Simulation summary

We ran LAK on r2SCAN geometries on cubic SrTiO3 (Pm-3m) with La on 12.5% of the Sr sites (2.1×10²¹ cm⁻³) (periodic array of neutral dopants, at the undoped r2SCAN lattice, no spin-orbit coupling) (remark: not checked against measurements; forms that distort the whole host were lower) and found that its mean energy of the La f level in the conduction band (above the valence band edge) is 5.21 eV, its bottom of the La f level in the conduction band (above the valence band edge) is 4.89 eV, its top of the La f level in the conduction band (above the valence band edge) is 5.34 eV, its filling of the La f level in the conduction band is 0.0 % and its share on La of the La f level in the conduction band is 82 %.